Relaxed structures from a DFT study of the aqueous cleavage of the Si-Si bond of SiF3-SiH(SiH3)2 (a cluster model of silicon) by F⁻; 3 further explicit waters

They can include metastable forms and fragments. Learned potentials proposed many of the starting structures.

The reactants' complex (4 F, 13 H, 3 O and 4 Si atoms, charge -1, singlet), relaxed in B3LYP-D4 in a continuum of water:
24
pbc="F F F"
F 0.828 1.033 -2.153
Si 1.693 0.525 -0.9
F 2.509 -0.715 -1.57
F 2.903 1.591 -0.765
Si 0.953 -0.195 1.176
Si -1.337 -0.196 1.672
Si 1.825 -2.356 1.475
F -1.888 2.721 -1.163
O -2.489 0.359 -1.844
O -0.41 -1.377 -1.483
O 0.401 2.663 -0.079
H 1.635 0.708 2.149
H -1.445 -0.293 3.153
H -2.005 -1.382 1.083
H -2.031 1.035 1.23
H 1.226 -3.295 0.492
H 1.516 -2.851 2.843
H 3.301 -2.36 1.297
H -2.74 0.401 -2.777
H -2.252 1.312 -1.586
H -0.767 -2.137 -1.001
H -1.184 -0.773 -1.619
H -0.528 2.69 -0.481
H 0.29 2.894 0.854

The products' complex (4 F, 13 H, 3 O and 4 Si atoms, charge -1, singlet), relaxed in B3LYP-D4 in a continuum of water:
24
pbc="F F F"
F -2.841 -3.315 1.226
Si -1.519 -2.342 1.268
F -0.675 -3.551 2.094
F -2.475 -1.115 0.521
Si 1.019 1.375 0.887
Si 1.285 2.784 -0.972
Si 2.492 -0.445 0.744
F -1.374 -1.365 2.577
O -0.531 -0.712 -2.147
O -2.463 1.005 -1.183
O -0.411 -2.352 0.056
H -0.39 0.918 0.967
H 2.651 3.373 -0.981
H 1.104 2.01 -2.229
H 0.294 3.893 -0.958
H 2.238 -1.448 1.81
H 3.883 0.061 0.905
H 2.398 -1.105 -0.583
H -2.521 0.354 -0.453
H 1.324 2.144 2.126
H -1.14 0.025 -1.908
H -2.156 1.823 -0.765
H 0.327 -0.292 -2.306
H -0.518 -1.721 -0.696

An intermediate (4 F, 13 H, 3 O and 4 Si atoms, charge -1, singlet), relaxed in B3LYP-D4 in a continuum of water:
24
pbc="F F F"
F -3.729 0.34 -1.293
Si -2.439 0.159 -0.201
F -2.9 1.516 0.601
F -3.116 -1.204 0.415
Si -0.828 0.183 -1.901
Si 0.897 -1.355 -1.498
Si 0.124 2.327 -1.972
F -1.14 -0.026 0.974
O -0.239 -2.394 2.216
O 1.072 1.216 2.004
O 2.269 -1.18 2.669
H -1.424 -0.089 -3.239
H 0.363 -2.703 -1.172
H 1.765 -1.485 -2.7
H 1.745 -0.901 -0.366
H 0.762 2.647 -0.667
H 1.168 2.419 -3.029
H -0.906 3.364 -2.25
H -0.669 -1.644 1.766
H 0.666 -2.057 2.401
H 0.257 0.869 1.585
H 1.51 1.722 1.303
H 1.93 -0.288 2.41
H 2.861 -1.437 1.945

An intermediate (4 F, 13 H, 3 O and 4 Si atoms, charge -1, singlet), relaxed in B3LYP-D4 in a continuum of water:
24
pbc="F F F"
F -1.788 -0.827 -0.503
Si -1.66 -0.539 1.204
F -2.059 -2.143 1.563
F -1.562 -0.085 2.847
Si 0.703 -0.964 1.176
Si 1.544 -1.791 -0.851
Si 2.067 0.871 1.705
F -3.285 -0.056 1.194
O -0.133 2.056 -1.464
O -1.3 1.382 0.781
O -1.274 0.1 -2.982
H 1.071 -1.998 2.199
H 2.96 -2.253 -0.753
H 1.51 -0.747 -1.913
H 0.752 -2.949 -1.356
H 3.493 0.49 1.925
H 1.614 1.568 2.942
H 2.064 1.885 0.612
H -0.851 1.618 -0.095
H -0.44 1.386 -2.126
H -2.111 1.915 0.823
H -0.643 -0.494 -3.415
H -1.497 -0.341 -2.134
H 0.823 1.915 -1.379

An intermediate (4 F, 13 H, 3 O and 4 Si atoms, charge -1, singlet), relaxed in B3LYP-D4 in a continuum of water:
24
pbc="F F F"
F -2.026 1.766 3.767
Si -1.242 1.647 2.345
F -2.654 1.975 1.51
F 0.175 1.232 3.13
Si 0.013 -0.267 -2.368
Si 1.516 -2.068 -2.175
Si 1.425 1.307 -1.325
F -0.553 3 1.759
O -2.56 -0.589 -0.378
O -1.165 0.159 1.516
O 0.702 -1.558 1.743
H 0.318 0.099 -3.812
H 2.946 -1.879 -2.586
H 1.075 -3.295 -2.913
H 1.616 -2.526 -0.747
H 2.806 1.489 -1.883
H 1.643 0.977 0.117
H 0.848 2.69 -1.314
H -1.887 -0.511 -1.132
H -3.267 0.04 -0.599
H -1.825 -0.133 0.72
H -0.387 -0.507 1.627
H 1.503 -1.171 2.133
H 0.981 -1.873 0.864

An intermediate (4 F, 13 H, 3 O and 4 Si atoms, charge -1, singlet), relaxed in B3LYP-D4 in a continuum of water:
24
pbc="F F F"
F -1.325 -1.003 -0.511
Si -1.151 -1.093 1.222
F -2.208 -2.357 1.228
F -1.016 -1.198 2.937
Si 1.161 -1.41 0.961
Si 1.677 -2.598 -0.992
Si 2.188 0.695 0.793
F -3.2 3.832 -0.881
O -1.256 2.488 -0.343
O -1.864 0.429 1.33
O -0.462 0.806 -2.354
H 1.778 -2.103 2.129
H 1.371 -1.777 -2.193
H 0.893 -3.86 -1.089
H 3.121 -2.961 -1.048
H 3.671 0.579 0.862
H 1.752 1.601 1.89
H 1.844 1.34 -0.501
H -1.494 1.765 0.292
H -2.392 3.257 -0.661
H -1.952 0.748 2.241
H 0.505 0.757 -2.407
H -0.715 0.063 -1.766
H -0.925 2.002 -1.14

An intermediate (4 F, 13 H, 3 O and 4 Si atoms, charge -1, singlet), relaxed in B3LYP-D4 in a continuum of water:
24
pbc="F F F"
F 0.052 0.68 4.358
Si 0.081 1.083 2.774
F -1.5 1.651 2.88
F 1.663 0.507 2.65
Si 0.563 -0.485 -2.321
Si 1.767 -1.951 -0.927
Si 1.686 1.482 -1.674
F 0.602 2.594 2.431
O -2.669 -0.573 -1.734
O -0.43 0.003 1.596
O -2.778 -0.373 0.73
H 1.347 -0.754 -3.596
H 3.262 -1.855 -0.887
H 1.488 -3.395 -1.21
H 1.366 -1.789 0.512
H 3.185 1.459 -1.626
H 1.272 1.93 -0.309
H 1.362 2.64 -2.568
H -2.993 -1.443 -2.023
H -1.686 -0.556 -1.992
H -1.822 -0.205 1.09
H 0.246 -0.594 1.229
H -3.321 0.403 0.959
H -2.742 -0.461 -0.344

A reactant or product on its own (3 F, 7 H and 4 Si atoms, singlet), relaxed in B3LYP-D4 in a continuum of water:
14
pbc="F F F"
F -1.877 -1.024 -1.741
Si -0.274 -1.018 -1.811
F 0.135 -2.561 -1.978
F 0.072 -0.35 -3.229
Si 0.701 0.04 0.011
Si 0.075 -1.179 1.92
Si -0.079 2.257 0.021
H 2.165 -0.032 -0.237
H 0.531 -2.586 1.795
H -1.403 -1.144 2.047
H 0.693 -0.558 3.118
H 0.526 2.979 1.167
H -1.556 2.243 0.164
H 0.292 2.932 -1.248
